Computed values

BaTaF7 (Pa-3) / HSE / calculated energy band gap 8.11 eV